Simulation summary

Within r2SCAN+rVV10, monoclinic Ca2PbMgTe4 [P2/m] is found to have an effective mass of electrons of 0.36 m₀. IrSeCl [P3m1] was studied in r2SCAN+rVV10, where its effective mass of electrons equals 0.90 m₀. orthorhombic LaCuSnSe3 [Cmcm] was studied in r2SCAN+rVV10, where its effective mass of electrons equals 0.88 m₀. Within r2SCAN+rVV10, monoclinic C4H16CoN11O3 [C2/c] is found to have an effective mass of electrons of 21.00 m₀. Within r2SCAN+U, monoclinic K3BiNi2O6 [C2/m] is found to have an effective mass of electrons of 0.61 m₀. Within DFT-r2SCAN, tetragonal Na4Li2SnO5 [I4mm] is found to have an effective mass of electrons of 0.45 m₀. Within r2SCAN+rVV10, triclinic C13H19Cl2NO [P-1] is found to have an effective mass of electrons of 12.00 m₀. Within DFT-r2SCAN, rhombohedral silver aluminate [R3m] is found to have an effective mass of electrons of 0.39 m₀. triclinic KTaSiS5 [P-1] was studied in DFT-r2SCAN, where its effective mass of electrons equals 0.43 m₀. Ag4IBr2Cl [I-42m] was studied in r2SCAN+rVV10, where its effective mass of electrons equals 0.25 m₀. Within r2SCAN+rVV10, monoclinic PbAlCl5 [C2/c] is found to have an effective mass of electrons of 0.94 m₀. Within r2SCAN+U+rVV10, monoclinic CsCdVCl6 [C2] is found to have an effective mass of electrons of 21.00 m₀.